Simulation summary

## Se in place of Ge or Si at the interface of PtSi(110) on Si0.5Ge0.5(111), 1.25×10¹⁴ per cm²
DFT-HSE06 results
remark: an idealized interface; the same calculation in r2SCAN failed its lab check
site energy when replacing germanium in the interior of Si$_{0.5}$Ge$_{0.5}$, with the main interface site taken as zero: 1.87 eV
relative energy (substituting for Si in atomic layer 3 of Si$_{0.5}$Ge$_{0.5}$, vs. main interface site): 0.87 eV
energy difference ΔE for Si-site substitution in the first PtSi atomic layer, measured from the main interface site: 0.00 eV
site energy when replacing silicon in the interior of PtSi, with the main interface site taken as zero: 2.60 eV

## junction between β-Al$_{1.5}$In$_{0.5}$O$_{3}$ and β-Al$_{0.5}$Ga$_{1.5}$O$_{3}$ grown on β-Ga$_{2}$O$_{3}$($\bar{2}$01)
a dielectric-dependent hybrid+SOC results
remark: this method failed a lab check: barrier for holes
valence band offset ΔE$_{v}$ (positive if lower in β-Al$_{0.5}$Ga$_{1.5}$O$_{3}$): -0.066 eV

## Si-terminated La$_{2}$SiO$_{5}$(010) (X1 oxyorthosilicate structure) covered by Pd(001)
r2SCAN+rVV10 with HSE06 band edges results
n-type Schottky barrier: 2.92 eV

## LiGa(110) on top of MgO(100)
r2SCAN+rVV10 with HSE06 band edges results
remark: this method failed a lab check: a barrier's change between two metals on one substrate
n-type Schottky barrier: 3.34 eV
p-type Schottky barrier: 3.35 eV

## crystalline TaTiC2 on amorphous ZrO2 with 2 O/nm² between them
DFT-r2SCAN results
remark: a learned potential made the glass; this method failed its lab check
WF_eff: 5.116 eV

## NiGa on β-Ga2O3(100)
DFT-r2SCAN results
interface energy: 1.04 J m-2

## CoSi$_{2}$(111) on top of KI(100)
r2SCAN+rVV10 with HSE06 band edges results
remark: this method failed a lab check: a barrier's change between two metals on one substrate
n-type Schottky barrier: 3.09 eV
p-type Schottky barrier: 1.62 eV

## HoMg(100)/Ti$_{3}$O(0001) interface
r2SCAN+rVV10 results
W$_{sep}$: 2.88 J m-2
shortest interatomic distance across the interface: 2.81 angstrom
contact potential: -1.65 eV